Calculated properties

Cesium incorporated on the barium sublattice in Ba2 Nb5 O9 [P4/mmm, tetragonal] (1 in 4) was studied in r2SCAN, where its lattice constant a equals 4.175 Å, its unit cell dimension c equals 12.34 Å, its average distance from the dopant site to its 12 nearest neighbors equals 2.973 Å and its relative change in mean atomic volume equals 0.540 %.
Within PBEsol, Ga3 Zn7 [P1̄, triclinic] is found to have a Debye temperature (elastic) of 206.3 K.
A neutral hydrogen interstitial defect in K1 Lu1 O2 [P6₃/mmc, hexagonal] (32-atom cell) was studied in SCAN+rVV10, where its cell spin magnetic moment equals 1 μB and its largest local magnetic moment (spin contribution) equals 0.125 μB.
Within MACE-MPA-0 (machine-learned potential), Mg1 Ti1 Zr2 [P4/mmm, tetragonal] is found to have a bulk modulus B of 76 GPa.
Within LDA, strontium incorporated on the rubidium sublattice in alpha-RbN₃ (1 in 8) is found to have a calculated largest Eg near the Fermi energy of 3.768 eV and a calculated E_LUMO − E_HOMO of 0.000 eV.
Within PBEsol+DMFT, Fe1 O8 Rb1 S2 [P3̄, trigonal] (remark: not the ground state) is found to have a largest long-lived d-shell local moment in the paramagnetic state of 4.724 μB and an instantaneous d-shell moment (maximum over sites) of 4.750 μB.
A neutral vacant germanium site in Ge3 Ir2 Ti3 [P6̄2m, hexagonal] (24-atom cell, from the pure elements) was studied in PBEsol, where its E_f equals 2.43 eV.
The (101̄0) face of Nb1 V5 [P3̄m1, trigonal] (3.7 Å film) was studied in r2SCAN, where its mean nearest-neighbour distance equals 2.337 Å, its height difference between the highest and lowest nuclei in the film equals 2.207 Å and its closest atom–atom distance equals 2.216 Å.
A neutral vacant sulfur site in Cu1 In2 Mn1 S4 [I4̄2m, tetragonal] (32-atom cell) was studied in HSE06, where its N(E) within ~0.4 eV of EF equals 0.075 states/eV per atom, its spin polarization near the Fermi level equals 45.99 %, its cell spin magnetic moment equals 18 μB and its largest local magnetic moment (spin contribution) equals 4.435 μB.
Cu2 S2 Si1 Te2 Zn1 [Fmm2, orthorhombic] was studied in r2SCAN, where its volume equals 22.0 Å^3/atom.
Within optPBE-vdW, Au2 In1 Zn2 [P4/mbm, tetragonal] is found to have a N(E) within ~0.4 eV of EF of 0.310 states/eV per atom.
Hg4 Pd1 Zr3 [I4/mmm, tetragonal] was studied in r2SCAN, where its calculated density equals 11.89 g/cc, its mean nearest-neighbour distance equals 3.068 Å, its lattice constant a equals 6.202 Å, its unit cell dimension c equals 8.585 Å, its average bond length from Zr to its 12 closest atoms equals 3.079 Å and its average bond length from Pd to its 12 closest atoms equals 3.079 Å.
Within PET-OMat-S (machine-learned potential), Ge1 Hf2 Ni1 Si1 [C2/m, monoclinic] is found to have a wavenumber of the lowest-lying optical phonon at the Brillouin zone centre (negative if imaginary) of 84.29 cm^-1.
ilmenite-type CuVO₃ [R3̄, rhombohedral] was studied in RS-DDH, where its calculated largest Eg near the Fermi energy equals 1.053 eV and its calculated E_LUMO − E_HOMO equals 1.053 eV.
Within PBEsol, Sc2AsS [R-3m] is found to have a Debye temperature (elastic) of 474.0 K.
Within r2SCAN+D3(BJ), C substituting for N (next to 6 Mo) in TiMo3N4 [P63/mmc] (12.5% C) is found to have a N(E) within ~0.4 eV of EF of 0.406 states/eV per atom.
Within PBEsol, Mn2 S4 Ti1 [Cm, monoclinic] is found to have a bulk modulus B of 97 GPa.
Within r2SCAN, Mg1 O8 Sn5 Zn2 [Pmm2, orthorhombic] (remark: doubtful: it includes the strain energy of another functional's geometry) is found to have a mixing enthalpy with respect to P4mm Mg₃Sn₅O₈ and P4mm Zn₃Sn₅O₈ of -0.619 meV atom⁻¹.
Within optPBE-vdW, the (110) face of Mo4 V5 [I4/mmm, tetragonal] (6.4 Å film) (remark: doubtful: it includes the strain energy of another functional's geometry) is found to have a surface formation energy of 2.82 J/m^2.
Within vdW-DF3-opt1, Ni2 Pd1 S4 [I4₁/amd, tetragonal] is found to have a N(E) within ~0.4 eV of EF of 0.557 states/eV per atom.
The (010) face of As4 La5 P1 [Immm, orthorhombic] (6.1 Å film) was studied in HISS (remark: doubtful: this k-mesh is coarse for a metal), where its conduction band minimum below the vacuum level equals 3.39 eV.
The (101̄0) face of Au1 Sc1 Sn1 [P6₃mc, hexagonal] (3.9 Å film) was studied in r2SCAN, where its N(E) within ~0.2 eV of EF equals 0.973 states/eV per atom.
S5 Sc2 Se1 Zr2 [Pm, monoclinic] was studied in SCAN (remark: doubtful: it includes the strain energy of another functional's geometry), where its ΔEf equals -1.92 eV/atom.
Within LDA, a 2D slab of In1 S4 Sb1 [P2/m, monoclinic] (1 layer) (remark: doubtful: it includes the strain energy of another functional's geometry) is found to have a ΔEf of -0.33 eV/atom.